Simulation summary

* trigonal Co-Ni-Cu-Al compound CoNiCuAl₂ [P3m1, #156]: LDA volume 12.5 Å³ per atom
* trigonal YInN₂ (yttrium indium nitride) [P3m1, #156]: GW (G₀W₀@PBE) calculated band gap 1.07 eV
* cubic Rb₂LiSb (rubidium lithium antimonide) [F4̄3m, #216]: HSE06 lowest optical phonon at the zone centre (negative if imaginary) 66.40 cm⁻¹
* orthorhombic W-Ta-Rh compound W₃TaRh₂ [Fmm2, #42]: PBEsol+DMFT largest lasting moment of a d shell in the paramagnet 0.000 μB, largest instantaneous moment of a d shell 1.275 μB, mass enhancement of the quasiparticles 1.015
* hexagonal Y-Ti-Pt-Al compound YTiPt₄Al₂ [P6̄m2, #187]: v2-sregTM density of states within about 0.2 eV of the Fermi level 0.654 states/eV per atom
* tetragonal Nb-Ru-Pt compound NbRu₂Pt [P4/mmm, #123], +3.38% shear strain between [100] and [001]: HSE06 density of states within about 0.2 eV of the Fermi level 0.467 states/eV per atom, mean Fermi velocity 6.511 10⁵ m/s, energy relative to the unstrained cell 12.35 meV/atom, shear stress 8.147 GPa
* tetragonal SrGaInS₄ (strontium gallium indium sulfide) [P4/nbm, #125]: MACE-MPA-0 (machine-learned potential) shear modulus (Hill average) 18.29 GPa, Young's modulus (Hill average) 46.41 GPa, elastic constant C11 49.07 GPa, elastic constant C12 27.13 GPa, elastic constant C13 12.71 GPa, elastic constant C33 105.5 GPa
* monoclinic Pd-Zn compound PdZn [C2/m, #12]: r²SCAN density of states within about 0.2 eV of the Fermi level 0.255 states/eV per atom, mean Fermi velocity 9.457 10⁵ m/s
* tetragonal Co-Ga compound CoGa₂ [P4/mmm, #123]: HSE06 volume 14.6 Å³ per atom
* trigonal Ca₃Cd₂Cu₂As₄ (calcium cadmium copper arsenide) [P3̄m1, #164], -2.25% biaxial strain in the (11-20) plane: PET-MAD-S 1.6+D3(BJ) (machine-learned potential) lowest optical phonon at the zone centre (negative if imaginary) 50.72 cm⁻¹
* monoclinic MgK₂GeSe₂S₂ [C2, #5]: vdW-DF2 energy of formation -1.20 eV per atom
* monoclinic At₂I [C2, #5]: LDA shear modulus (Hill average) 5.97 GPa, Young's modulus (Hill average) 15.77 GPa, Poisson's ratio (Hill average) 0.321